Simulation summary

Compound	Symmetry	System	Method	Remark	Result
NaCl-type ScSe	-	r2SCAN-relaxed structure	HSE06 + Boltzmann transport with a constant mean free path	the same calculation in r2SCAN missed its lab check; the lattice has imaginary phonons at 295 K in one or more functionals	normal Hall coefficient at 295 K (low field, negative for n-type conduction) -2.03 ×10⁻¹⁰ m³/C
YPdTl	P-62m	r2SCAN structure	LAK + Boltzmann transport with a constant mean free path	the same calculation in r2SCAN missed its lab check; a component's sign depends on the scattering that is assumed; so anisotropic that a polycrystal's value can lie far from the mean	295 K ordinary Hall coeff. (low field, B along a, − for electrons, + for holes) -0.553 ×10⁻¹⁰ m³/C; low-field ordinary Hall coefficient RH at 295 K for B ∥ c 11.6 ×10⁻¹⁰ m³/C; ordinary Hall effect (OHE) coefficient averaged over orientations at 295 K (weak field, negative for electrons) 3.51 ×10⁻¹⁰ m³/C
beta1-Cu3Al	Fm-3m, #225	r2SCAN-relaxed structure	HSE06 + Boltzmann transport with a constant relaxation time	the same calculation in r2SCAN missed its lab check on Hall coefficients for a constant mean free path; the lattice has imaginary phonons at 295 K in one or more functionals	normal Hall coefficient at 295 K (low field, negative for n-type conduction) 0.181 ×10⁻¹⁰ m³/C
LaOs4B4	P42/n	r2SCAN structure	PBEsol + Boltzmann transport with a constant relaxation time	the same calculation in r2SCAN missed its lab check on Hall coefficients for a constant mean free path	295 K ordinary Hall coeff. (low field, B along a, − for electrons, + for holes) 5.46 ×10⁻¹⁰ m³/C; low-field ordinary Hall coefficient RH at 295 K for B ∥ c 2.39 ×10⁻¹⁰ m³/C; ordinary Hall effect (OHE) coefficient averaged over orientations at 295 K (weak field, negative for electrons) 4.44 ×10⁻¹⁰ m³/C
Ge2 Pt3	Cmcm, #63	r²SCAN meta-GGA geometry, axes labelled b, c, a from longest to shortest	r²SCAN+SOC + Boltzmann transport with a constant relaxation time	the same calculation in r2SCAN missed its lab check on Hall coefficients for a constant mean free path; a component's sign depends on the scattering that is assumed	295 K ordinary Hall coeff. (low field, B along a, − for electrons, + for holes) -1.17 ×10⁻¹⁰ m³/C; ordinary Hall coefficient R0 at 295 K in a weak field parallel to b (negative for electron-like carriers) -1.79 ×10⁻¹⁰ m³/C; low-field ordinary Hall coefficient RH at 295 K for B ∥ c 0.014 ×10⁻¹⁰ m³/C; ordinary Hall effect (OHE) coefficient averaged over orientations at 295 K (weak field, negative for electrons) -0.980 ×10⁻¹⁰ m³/C
SrPtGe	P213	r2SCAN structure	PBEsol + Boltzmann transport with a constant relaxation time	the same calculation in r2SCAN missed its lab check on Hall coefficients for a constant mean free path	normal Hall coefficient at 295 K (low field, negative for n-type conduction) 11.9 ×10⁻¹⁰ m³/C
Ir2 La3	R-3, #148	r2SCAN-relaxed structure	r²SCAN + Boltzmann transport with a constant mean free path	this method missed its lab check; the structure isn't fully relaxed	295 K ordinary Hall coeff. (low field, B along a, − for electrons, + for holes) -2.23 ×10⁻¹⁰ m³/C; low-field ordinary Hall coefficient RH at 295 K for B ∥ c -10.4 ×10⁻¹⁰ m³/C; ordinary Hall effect (OHE) coefficient averaged over orientations at 295 K (weak field, negative for electrons) -4.96 ×10⁻¹⁰ m³/C
Ir2ZnB2	I4/mmm	r2SCAN structure	r²SCAN+SOC + Boltzmann transport with a constant mean free path	the same calculation in r2SCAN missed its lab check; so anisotropic that a polycrystal's value can lie far from the mean	295 K ordinary Hall coeff. (low field, B along a, − for electrons, + for holes) 33.7 ×10⁻¹⁰ m³/C; low-field ordinary Hall coefficient RH at 295 K for B ∥ c -5.07 ×10⁻¹⁰ m³/C; ordinary Hall effect (OHE) coefficient averaged over orientations at 295 K (weak field, negative for electrons) 20.8 ×10⁻¹⁰ m³/C
Heusler LiIrGa2	-	r2SCAN-relaxed structure	HSE06 + Boltzmann transport with a constant mean free path	the same calculation in r2SCAN missed its lab check	normal Hall coefficient at 295 K (low field, negative for n-type conduction) 0.578 ×10⁻¹⁰ m³/C
gamma-ZrNiH3	-	r²SCAN meta-GGA geometry, axes labelled b, c, a from longest to shortest	PBEsol + Boltzmann transport with a constant mean free path	the same calculation in r2SCAN missed its lab check; a component's sign depends on the scattering that is assumed	295 K ordinary Hall coeff. (low field, B along a, − for electrons, + for holes) -0.526 ×10⁻¹⁰ m³/C; ordinary Hall coefficient R0 at 295 K in a weak field parallel to b (negative for electron-like carriers) 1.45 ×10⁻¹⁰ m³/C; low-field ordinary Hall coefficient RH at 295 K for B ∥ c 2.13 ×10⁻¹⁰ m³/C; ordinary Hall effect (OHE) coefficient averaged over orientations at 295 K (weak field, negative for electrons) 1.02 ×10⁻¹⁰ m³/C
buckhornite (Pb2BiAuTe2S3)	-	r²SCAN meta-GGA geometry, axes labelled b, c, a from longest to shortest	PBEsol + Boltzmann transport with a constant mean free path	the same calculation in r2SCAN missed its lab check; without dispersion, so weakly bound layers or chains may lie too far apart; so anisotropic that a polycrystal's value can lie far from the mean; numerically unsure, as it hardly conducts in one direction	295 K ordinary Hall coeff. (low field, B along a, − for electrons, + for holes) 3.54 ×10⁻¹⁰ m³/C; ordinary Hall coefficient R0 at 295 K in a weak field parallel to b (negative for electron-like carriers) 14.8 ×10⁻¹⁰ m³/C; low-field ordinary Hall coefficient RH at 295 K for B ∥ c -19.6 ×10⁻¹⁰ m³/C; ordinary Hall effect (OHE) coefficient averaged over orientations at 295 K (weak field, negative for electrons) -0.435 ×10⁻¹⁰ m³/C
Cu1 Sn1 Zr1	Pnma, #62	r2SCAN-optimized geometry with lattice parameters b < a < c	LAK + Boltzmann transport with a constant mean free path	the same calculation in r2SCAN missed its lab check; so anisotropic that a polycrystal's value can lie far from the mean	295 K ordinary Hall coeff. (low field, B along a, − for electrons, + for holes) 15.2 ×10⁻¹⁰ m³/C; ordinary Hall coefficient R0 at 295 K in a weak field parallel to b (negative for electron-like carriers) 4.31 ×10⁻¹⁰ m³/C; low-field ordinary Hall coefficient RH at 295 K for B ∥ c -2.39 ×10⁻¹⁰ m³/C; ordinary Hall effect (OHE) coefficient averaged over orientations at 295 K (weak field, negative for electrons) 5.70 ×10⁻¹⁰ m³/C
IrCuAl2	Cmme	r2SCAN structure, axes a < c < b	r²SCAN+SOC + Boltzmann transport with a constant relaxation time	the same calculation in r2SCAN missed its lab check on Hall coefficients for a constant mean free path; a component's sign depends on the scattering that is assumed; so anisotropic that a polycrystal's value can lie far from the mean	295 K ordinary Hall coeff. (low field, B along a, − for electrons, + for holes) 65.8 ×10⁻¹⁰ m³/C; ordinary Hall coefficient R0 at 295 K in a weak field parallel to b (negative for electron-like carriers) 30.9 ×10⁻¹⁰ m³/C; low-field ordinary Hall coefficient RH at 295 K for B ∥ c 26.0 ×10⁻¹⁰ m³/C; ordinary Hall effect (OHE) coefficient averaged over orientations at 295 K (weak field, negative for electrons) 40.9 ×10⁻¹⁰ m³/C
La1 Ru1 Si3	I4mm, #107	r2SCAN-relaxed structure	HSE06 + Boltzmann transport with a constant mean free path	the same calculation in r2SCAN missed its lab check	295 K ordinary Hall coeff. (low field, B along a, − for electrons, + for holes) 1.02 ×10⁻¹⁰ m³/C; low-field ordinary Hall coefficient RH at 295 K for B ∥ c 1.84 ×10⁻¹⁰ m³/C; ordinary Hall effect (OHE) coefficient averaged over orientations at 295 K (weak field, negative for electrons) 1.30 ×10⁻¹⁰ m³/C
Ir3 Si1	I4/mcm, #140	r2SCAN-relaxed structure	r²SCAN + Boltzmann transport with a constant mean free path	this method missed its lab check; the mean Hall coefficient's sign depends on the scattering that is assumed; the bands' parts of the mean Hall coefficient nearly cancel, so unequal scattering could change even its sign	295 K ordinary Hall coeff. (low field, B along a, − for electrons, + for holes) 1.05 ×10⁻¹⁰ m³/C; low-field ordinary Hall coefficient RH at 295 K for B ∥ c 2.49 ×10⁻¹⁰ m³/C; ordinary Hall effect (OHE) coefficient averaged over orientations at 295 K (weak field, negative for electrons) 1.53 ×10⁻¹⁰ m³/C
L10 PtHg	-	r2SCAN-relaxed structure	r²SCAN+SOC + Boltzmann transport with a constant mean free path	the same calculation in r2SCAN missed its lab check; the mean Hall coefficient's sign depends on the scattering that is assumed	295 K ordinary Hall coeff. (low field, B along a, − for electrons, + for holes) -0.285 ×10⁻¹⁰ m³/C; low-field ordinary Hall coefficient RH at 295 K for B ∥ c 1.84 ×10⁻¹⁰ m³/C; ordinary Hall effect (OHE) coefficient averaged over orientations at 295 K (weak field, negative for electrons) 0.423 ×10⁻¹⁰ m³/C
Ga1 Hf1 Pd1	P-62c, #190	r2SCAN-relaxed structure	HSE06 + Boltzmann transport with a constant relaxation time	the same calculation in r2SCAN missed its lab check on Hall coefficients for a constant mean free path; so anisotropic that a polycrystal's value can lie far from the mean	295 K ordinary Hall coeff. (low field, B along a, − for electrons, + for holes) -17.0 ×10⁻¹⁰ m³/C; low-field ordinary Hall coefficient RH at 295 K for B ∥ c -28.4 ×10⁻¹⁰ m³/C; ordinary Hall effect (OHE) coefficient averaged over orientations at 295 K (weak field, negative for electrons) -20.8 ×10⁻¹⁰ m³/C
A15 V3Sb	-	r2SCAN-relaxed structure	r²SCAN + Boltzmann transport with a constant mean free path	this method missed its lab check; the bands' parts of the mean Hall coefficient nearly cancel, so unequal scattering could change even its sign	normal Hall coefficient at 295 K (low field, negative for n-type conduction) 7.14 ×10⁻¹⁰ m³/C
La1 Rh3 Si2	Imma, #74	crystal structure from r2SCAN, cell edges c, a, b in order of increasing length	r²SCAN + Boltzmann transport with a constant mean free path	this method missed its lab check; so anisotropic that a polycrystal's value can lie far from the mean	295 K ordinary Hall coeff. (low field, B along a, − for electrons, + for holes) 7.70 ×10⁻¹⁰ m³/C; ordinary Hall coefficient R0 at 295 K in a weak field parallel to b (negative for electron-like carriers) 28.1 ×10⁻¹⁰ m³/C; low-field ordinary Hall coefficient RH at 295 K for B ∥ c 27.0 ×10⁻¹⁰ m³/C; ordinary Hall effect (OHE) coefficient averaged over orientations at 295 K (weak field, negative for electrons) 20.9 ×10⁻¹⁰ m³/C
Au4 Ca5	P2_1/c, #14	crystal structure from r2SCAN, cell edges c, a, b in order of increasing length	HSE06 + Boltzmann transport with a constant mean free path	the same calculation in r2SCAN missed its lab check	ordinary Hall effect (OHE) coefficient averaged over orientations at 295 K (weak field, negative for electrons) -0.951 ×10⁻¹⁰ m³/C
In9 K1 Ni2	P6/mmm, #191	r2SCAN-relaxed structure	r²SCAN+SOC + Boltzmann transport with a constant relaxation time	the same calculation in r2SCAN missed its lab check on Hall coefficients for a constant mean free path; a component's sign depends on the scattering that is assumed	295 K ordinary Hall coeff. (low field, B along a, − for electrons, + for holes) 4.62 ×10⁻¹⁰ m³/C; low-field ordinary Hall coefficient RH at 295 K for B ∥ c 8.24 ×10⁻¹⁰ m³/C; ordinary Hall effect (OHE) coefficient averaged over orientations at 295 K (weak field, negative for electrons) 5.83 ×10⁻¹⁰ m³/C
HgTaS2	R-3m	r2SCAN structure	PBEsol + Boltzmann transport with a constant relaxation time	the same calculation in r2SCAN missed its lab check on Hall coefficients for a constant mean free path; without dispersion, so weakly bound layers or chains may lie too far apart; the lattice has imaginary phonons at 295 K in one or more functionals; so anisotropic that a polycrystal's value can lie far from the mean	295 K ordinary Hall coeff. (low field, B along a, − for electrons, + for holes) -0.259 ×10⁻¹⁰ m³/C; low-field ordinary Hall coefficient RH at 295 K for B ∥ c -2.83 ×10⁻¹⁰ m³/C; ordinary Hall effect (OHE) coefficient averaged over orientations at 295 K (weak field, negative for electrons) -1.11 ×10⁻¹⁰ m³/C
IrIn3	P42/mnm	r2SCAN structure	LAK + Boltzmann transport with a constant relaxation time	the same calculation in r2SCAN missed its lab check on Hall coefficients for a constant mean free path; the mean Hall coefficient's sign depends on the scattering that is assumed	295 K ordinary Hall coeff. (low field, B along a, − for electrons, + for holes) -2.05 ×10⁻¹⁰ m³/C; low-field ordinary Hall coefficient RH at 295 K for B ∥ c -24.6 ×10⁻¹⁰ m³/C; ordinary Hall effect (OHE) coefficient averaged over orientations at 295 K (weak field, negative for electrons) -9.56 ×10⁻¹⁰ m³/C
La2 Sn1 Zn5	Cmcm, #63	r²SCAN meta-GGA geometry, axes labelled b, c, a from longest to shortest	HSE06 + Boltzmann transport with a constant relaxation time	the same calculation in r2SCAN missed its lab check on Hall coefficients for a constant mean free path; the mean Hall coefficient's sign depends on the scattering that is assumed; so anisotropic that a polycrystal's value can lie far from the mean	295 K ordinary Hall coeff. (low field, B along a, − for electrons, + for holes) -5.29 ×10⁻¹⁰ m³/C; ordinary Hall coefficient R0 at 295 K in a weak field parallel to b (negative for electron-like carriers) 2.27 ×10⁻¹⁰ m³/C; low-field ordinary Hall coefficient RH at 295 K for B ∥ c 8.62 ×10⁻¹⁰ m³/C; ordinary Hall effect (OHE) coefficient averaged over orientations at 295 K (weak field, negative for electrons) 1.87 ×10⁻¹⁰ m³/C